| Formula | Space group | Case | Method | Remark | Result |
|---|---|---|---|---|---|
| monoclinic ZrO2 | P21/c | Sr on Zr's site next to Ti on Zr's site, in its lowest form at each charge | DD-r2SCAN | not checked against measurements | relaxation volume for q = -2, EF at the VBM 12.4 Å^3; defect relaxation volume in charge state -2 at EF = E_CBM 11.8 Å^3; strain derivative of the defect formation energy, dE_f/dε, for biaxial tension in the (001) plane, q = -2, EF at the VBM -158 meV/%; linear coefficient of E_f(ε) for uniaxial stress in the [100] direction, ε > 0 in tension, charge state -2, εF at the VBM -140 meV/% |
| the reaction CH3C(CH2)NH2* → CH2C(CH2)NH2* + H* on Al-terminated NiAl(100) | - | - | optB88-vdW//rev-vdW-DF2 | the same calculation in rev-vdW-DF2 missed its lab check; a much lower path may exist | activation barrier relative to the adsorbed reactant 1.35 eV; transition-state energy relative to the gas-phase reactant -1.30 eV |
| adsorbate-free, SrO-terminated (001) slab of tetragonal SrTiO3 | - | etch step CH2F2(g) → CH2F (on 1 O and 1 Sr) + F (on 2 Sr), with the surface's Ti-O and Sr-O parted (CH2F2 breaking its C-F bond), in-plane supercell area: 1.21 nm2 | transition-state theory on rev-vdW-DF2//r2SCAN+rVV10 | not checked against measurements | log10(rate/s⁻¹) per free site, from the gas at 1 Torr and 25 °C -19.9; log10(rate/s⁻¹) per free site, from the gas at 1 Torr and 250 °C -10.6; log10(rate/s⁻¹) per free site, from the gas at 1 Torr and 600 °C -5.4; log10 k (k in s⁻¹) at 25 °C, starting from the adsorbed state -16.3; log10 k (k in s⁻¹) at 250 °C, starting from the adsorbed state -4.0; log10 k (k in s⁻¹) at 600 °C, starting from the adsorbed state 2.6 |
| MgF2(110) | - | top Mg atom (originally bonded to 5 F) carrying 1 acnac (the surface has 1 F fewer; acnac = 4-iminopent-2-en-2-olate), in-plane supercell area: 1.58 nm2 | r2SCAN+rVV10 | - | Bader charge of the Mg atom 1.79 e; net Bader charge of all ligands -0.84 e; outward displacement Δz of the magnesium atom 0.16 Å; minimum Mg-surface bond length 2.00 Å; remaining back-bond count of the Mg atom to the surface 5 |
| cubic yttrium oxide | - | yttrium vacancy defect, 6-fold O-coordinated Y site, mean distance 2.28 Å, total magnetic moment 0 μB for q = -1 and 1 μB for q = -2, metastable configuration for q = -2 | HISS | one charge is never the lowest (negative U) | mass-weighted lattice relaxation ΔQ between the -1 and -2 charge states 6.68 amu^½ Å; peak atomic displacement for the -1/-2 charge-state pair 1.02 Å |
| InAlP2 (space group P-4m2) with 12.5% of the In atoms replaced by Cd (1.4×10²¹ cm⁻³) | - | periodically doped ordered alloy, neutral impurities, r2SCAN cell parameters from before doping, excluding SOC | TASK on r2SCAN geometries | not checked against measurements | doping-induced shift of the lowest VBM-derived level -0.500 eV; spectral weight carried by the lowest component of the split valence band maximum 8 %; energy of the second-lowest VBM-derived level in the doped crystal relative to the undoped VBM 0.165 eV; spectral weight of the second-lowest VBM-derived level 91 % |
| O(ads) on the Pt (111) facet | - | 10.6 O/nm² adlayer (5 per cell), weakest-bound atom in its most stable position, in the presence of the other adatoms | rev-vdW-DF2 | the layer reconstructs the surface, and other reconstructions may be lower | maximum displacement d_max of any host atom in response to all O in the supercell 1.64 Å; lattice distortion energy of the host per cell, induced by all O atoms together 4.54 eV |
| Sc-doped polar orthorhombic Hf0.5Zr0.5O2 (Pca2₁) with Sc on 12.5% of cation sites and charge-compensating vacancies on 3.12% of O sites | - | (111) film, -2% biaxial strain, Hf14Zr14Sc4O62 SQS cell, homogeneous polarization switching via the tetragonal phase | r2SCAN+rVV10 | the polar phase is strongly distorted | mean distance moved by the anions relative to the cations 0.441 Å; mean effective charge of an anion over its switching displacement -1.97 e |
| Ta2N | P-31m | Ge migration by the vacancy mechanism, on Ta's site, paired with a vacancy of Ta | optB86b-vdW on r2SCAN geometries | the same calculation in r2SCAN missed its lab check | activation energy of diffusion at a fixed vacancy concentration 2.71 eV |
| cubic gallium phosphide | - | gold at the gallium position, charge -1, spin 1/2, about Cs symmetry, nucleus: P with 3 Ga at 2.33 to 2.35 Å and 1 Au at 2.42 Å, with the most spin | r2SCAN on HSE06 geometries | - | net spin within the atom's Voronoi cell 0.267 electrons |
| SiOCN glass (H atomic fraction 11%, model stoichiometry Si40O40N18C10H14) | - | reaction Si-N + CH3OH → Si-OCH3 + H-N of one molecule with one Si-N bond, mean value for 3 representative bonds | rev-vdW-DF2 on r2SCAN+rVV10 geometries | the same calculation in r2SCAN+rVV10 missed its lab check on reaction energies; the glass is a bond-switching model; at some sites the attacked bond doesn't fully break | ΔEr with respect to the isolated gas molecule and the empty glass host (exothermic if < 0) 1.28 eV |
| antipolar orthorhombic (Pbca) ZrO2 with La on 6.25% of the cation sites and W on 3.12% of the cation sites | - | stress-free, one quasi-random Zr29La2WO64 cell | DFT (LDA) | not checked against measurements | ΔE relative to the polar Pca2_1 phase -15.0 meV per formula unit |
| MoN | Pnma | Ga migration by the interstitial mechanism, axes b < c < a | RPBE on r2SCAN geometries | not checked against measurements; the perfect host can distort, which makes this less sure | energy barrier for migration parallel to [010] 2.16 eV; activation energy for migration within the (100) plane 2.16 eV; activation energy for migration in three dimensions 3.21 eV; highest saddle-point energy along the Ga diffusion path relative to bulk Ga 9.17 eV; relative energy of the true interstitial configuration, referenced to the most stable configuration with the atom on a host site 1.40 eV; diffusion barrier between interstitial sites, excluding paths that rest on a host atom's site 1.81 eV |
| rock-salt zirconium nitride | - | beryllium at the zirconium position | DFT-PBEsol | not checked against measurements | relaxation volume ΔV_rel -3.9 Å^3; strain derivative of the formation energy under tensile biaxial strain in the (001) plane 106 meV/%; strain derivative of the defect formation energy under uniaxial tension along [100] 45 meV/% |
| F2 on rutile TiO2(110) with a fluorinated surface of 5.2 terminal and 5.2 bridging F per nm² | - | 0.87 intact molecules per nm² | r2SCAN+rVV10 | the surface is metastable, as it has a lower form; at best metastable, as a reacted form is lower in r2SCAN+rVV10 | min. nonbonded d(F···Ti), F in adsorbate, Ti in surface 3.65 Å; largest change in F-F bond length on adsorption 0.003 Å |
| hydroxylated monoclinic HfO2(-111) slab carrying 2.3 bridging and 2.3 terminal OH groups per square nanometer | - | band of the antisymmetric C-H stretch of CH3 bonded to C (2 modes per cell) at the reacting site after the step O-H* + Si(nPr)Cl3 → O-Si(nPr)Cl2* + HCl, slab model with a cell area of 1.3 nm² | rev-vdW-DF2 | the product may have lower forms | mean length of the bonds involved in the stretch 1.102 Å |